Task: estimate the HSE06 + Boltzmann transport with a constant relaxation time result for hexagonal BaCuP (P6₃/mmc) (after r2SCAN structural relaxation) (remark: the same calculation in r2SCAN missed its lab check on Hall coefficients for a constant mean free path; its Fermi surface is small, so slight doping could change this greatly; the mean Hall coefficient's sign depends on the scattering that is assumed; so anisotropic that a polycrystal's value can lie far from the mean).
Answer: ordinary weak-field Hall coefficient at 295 K (negative if electron-like) (field along a) -331 ×10⁻¹⁰ m³/C, ordinary weak-field Hall coefficient at 295 K (negative if electron-like) (field along c) 2170 ×10⁻¹⁰ m³/C and ordinary weak-field Hall coefficient at 295 K (negative if electron-like) (averaged over directions) 504 ×10⁻¹⁰ m³/C